Computed values

Task: estimate the r2SCAN meta-GGA result for a carbon self-interstitial paired with boron at the carbon position in 4H-CSi (4H host, defect with charge -1 and Cs point-group symmetry).
Answer: bond length r(C–B) in the defect centre 1.444 angstrom and net spin magnetic moment 0 μ_B